baddeleyite-type HfO<sub>2</sub>, defect pair of C substituting for O and C substituting for O, charge -1, spin 1/2, on the O site with 4 Hf at a mean 2.20 Å and the O site with 3 Hf at a mean 2.08 Å, about C1 symmetry, nucleus: Hf with 6 O at 2.07 to 2.27 Å and 1 C at 2.35 Å, 3.7 Å from the atom with the most spin by DD-PBE0 on HSE06 geometries (remark: hardly checked against measurements for such a metal; the orbital term is left out, and may be large; the isotropic part lacks core polarization) → ¹⁷⁷Hf Fermi contact hyperfine interaction 21.1 MHz, ¹⁷⁷Hf anisotropic hyperfine parameter b (A∥ = a + 2b) 4.27 MHz